{"compound": "orthorhombic BaTbAgTe3", "space_group": "Cmcm", "method": "r2SCAN+rVV10", "mean phonon frequency ⟨ω⟩ for Ag atoms [1/cm]": 84, "mean phonon frequency ⟨ω⟩ for Ba atoms [1/cm]": 75, "mean phonon frequency ⟨ω⟩ for Tb atoms [1/cm]": 90, "mean phonon frequency ⟨ω⟩ for Te atoms [1/cm]": 100}
{"compound": "MgCdZn2O4", "space_group": "I-42m", "method": "r²SCAN", "position of the strongest Raman peak [1/cm]": 487, "area percentage of the strongest Raman peak": 39, "Raman efficiency dS/dΩ of the most intense line [×10⁻⁹ per cm per sr]": 98, "sum of the scattering efficiencies of all Raman lines [×10⁻⁹ per cm per sr]": 250, "average electronic dielectric constant": 4.20}